First-principles data

LiTa$_{3}$O$_{8}$(110) [C2/c]/K$_{2}$Se$_{3}$(100) [Cmc2$_{1}$] by r2SCAN+rVV10 with HSE06 band edges -> valence offset (film less substrate) -2.83 eV, conduction offset (film less substrate) 0.59 eV
MgS(100) [Fm$\bar{3}$m]/Ge(100) [Fd$\bar{3}$m] by r2SCAN+rVV10 with HSE06 band edges -> valence offset (film less substrate) -2.94 eV, conduction offset (film less substrate) 0.23 eV
F-43m CdS(100) on F-43m GaAs(100), fit 2 by r2SCAN+rVV10 with dielectric-dependent hybrid r2SCAN band edges -> valence offset (film less substrate) -1.41 eV
C2/c Y2SiO5(10-1) on F-43m YNiBi(100) by r2SCAN+rVV10 with HSE06 band edges -> valence offset (film less substrate) -5.03 eV, conduction offset (film less substrate) 1.31 eV
Pnma Sb2Se3(100) on Pnma Na2S5(110) by r2SCAN+rVV10 with HSE06 band edges -> valence offset (film less substrate) -0.03 eV, conduction offset (film less substrate) -1.47 eV
I4/mmm BaO2(001) on I-4 ZnGa2S4(100) by r2SCAN+rVV10 with HSE06 band edges -> valence offset (film less substrate) 1.96 eV, conduction offset (film less substrate) 2.24 eV
ZnSnP$_{2}$(110) [I$\bar{4}$2d]/InGaAs$_{2}$(112) [P$\bar{4}$m2] [zincblende (110)], lattice match 2 by HSE06 (remark: not checked against measurements) -> valence offset (film less substrate) -0.43 eV, conduction offset (film less substrate) 0.71 eV
In$_{4}$Se$_{3}$(100) [Pnnm]/RbErS$_{2}$(10$\bar{1}$1) [R$\bar{3}$m] by r2SCAN+rVV10 with HSE06 band edges (remark: 4f levels left out) -> valence offset (film less substrate) 1.15 eV, conduction offset (film less substrate) -1.39 eV
I41/a CaZnF4(112) on Pnma YF3(101) by r2SCAN+rVV10 with HSE06 band edges -> valence offset (film less substrate) 1.02 eV, conduction offset (film less substrate) -1.47 eV
AlGaAs$_{2}$(112) [P$\bar{4}$m2] [zincblende (110)]/La$_{2}$Si$_{2}$O$_{7}$(011) [P2$_{1}$/c] by r2SCAN+rVV10 with HSE06 band edges -> valence offset (film less substrate) 2.64 eV, conduction offset (film less substrate) -2.56 eV
R-3m KSmS2(0001) on I-42m Ag2BaGeS4(100) by r2SCAN+rVV10 with HSE06 band edges (remark: 4f levels left out) -> valence offset (film less substrate) 1.34 eV, conduction offset (film less substrate) 2.80 eV
InGaP$_{2}$(112) [P$\bar{4}$m2] [zincblende (110)]/MgGeAs$_{2}$(110) [I$\bar{4}$2d] by r2SCAN+rVV10 with HSE06 band edges (remark: not checked against measurements) -> valence offset (film less substrate) -0.04 eV, conduction offset (film less substrate) 0.23 eV